First-principles data

Ca3Pt4Ga4 [I-42m, #121]
functional: DFT-r2SCAN
unit cell dimension a: 7.699 Å
unit-cell parameter c: 7.699 Å

ScPdCu4 [F-43m]
functional: DFT (LDA)
mean density of states in a window of roughly ±0.4 eV centred on EF: 0.541 states/eV per atom